DFT results

## the aqueous reaction HF + SiF(OH)2(OSiH3) → SiH3(OH) + SiF2(OH)2, undissociated molecules at 1 mol/L in pure water, no explicit solvent
r²SCAN-D4/SMD//B3LYP-D4 results
remark: checked against only a few measurements; the continuum hydrates HF too weakly
Gibbs energy of reaction at 25 °C: -28.9 kJ/mol

## H₂O₂ + InCl₂(NH₂)(H₂O) → InCl₂(ONH₂)(H₂O) + H₂O (in water), undissociated molecules at 1 mol/L in pure water, no explicit solvent
LC-ωPBE-D3(BJ)/SMD//B3LYP-D4 results
remark: checked against only a few measurements
Gibbs energy of reaction at 25 °C: -70.3 kJ/mol

## aqueous reaction H3FO6Si4 (SMILES F[Si]12O[SiH]3O[SiH](O[SiH](O3)O1)O2) + H2O → H5FO7Si4 (SMILES O[SiH]1O[SiH]2O[SiH](O1)O[Si](O)(F)O2), undissociated molecules at 1 mol/L in pure water, no explicit solvent
r²SCAN-D4/SMD//B3LYP-D4 results
remark: checked against only a few measurements
Gibbs energy of reaction at 25 °C: -66.3 kJ/mol

## the aqueous reaction SiHF2(SiH3) + H2O2 → SiHF2(OSiH3) + H2O, undissociated molecules at 1 mol/L in pure water, no explicit solvent
LC-ωPBE-D3(BJ)/SMD//B3LYP-D4 results
remark: checked against only a few measurements
Gibbs energy of reaction at 25 °C: -540.4 kJ/mol

## CH₃C(O)OOH + Si(OH)₃(SnH₃) → CH₃COOH + Si(OH)₃(OSnH₃) (in water), undissociated molecules at 1 mol/L in pure water, no explicit solvent
PBE0-D3(BJ)/SMD//B3LYP-D4 results
remark: checked against only a few measurements
Gibbs energy of reaction at 25 °C: -448.5 kJ/mol

## HF + Al(OH)₂(SbH₂)(H₂O) → AlF(OH)₂(H₂O) + SbH₃ (in water), undissociated molecules at 1 mol/L in pure water, no explicit solvent
r²SCAN-D4/SMD//B3LYP-D4 results
remark: checked against only a few measurements; the continuum hydrates HF too weakly
Gibbs energy of reaction at 25 °C: -145.2 kJ/mol

## the aqueous reaction NH3 + Si(OH)3(OSiF3) → SiF3(NH2) + Si(OH)4, undissociated molecules at 1 mol/L in pure water, no explicit solvent
DLPNO-CCSD(T)/CBS//B3LYP-D4 plus ωB97M-V/SMD solvation results
remark: checked against only a few measurements
Gibbs energy of reaction at 25 °C: 34.6 kJ/mol

## the aqueous reaction Si(CH3)3(OSiH3) + H2SO4 → Si(CH3)3(OS(O)2(OH)) + SiH3(OH), undissociated molecules at 1 mol/L in pure water, no explicit solvent
DLPNO-CCSD(T)/CBS//B3LYP-D4 plus ωB97M-V/SMD solvation results
remark: checked against only a few measurements
Gibbs energy of reaction at 25 °C: -2.4 kJ/mol